compound  symmetry  case  functional  remark  computed smallest direct gap [eV]  measured
aluminium nitride (AlN)  -  -  rSCAN  -  4.956  band gap 6.2 eV (adamantine, 300 K)
antifluorite sodium monoxide  -  -  HSE06@PBE  -  3.508  -
Cs3CdCl5  I4/mcm  -  HSE06@PBE  -  5.004  -
Ge2SeTe  Cm  +2.4% shear strain between [100] and [010]  r²SCAN  doubtful: a label or description may not fit the structure that was computed  0.762  -
Mg3SSe2  P3m1  -1% uniaxial strain along [11-20]  r²SCAN  -  3.227  -
SrAl2TiO6  R32  -  HSE  -  3.220  -
SiGe11  P3m1  -  HSE03  doubtful: the step to a band edge, which was taken from another method's bands, may not hold here  0.336  -
SrMgFeH6  F-43m  -  HSE  -  3.973  -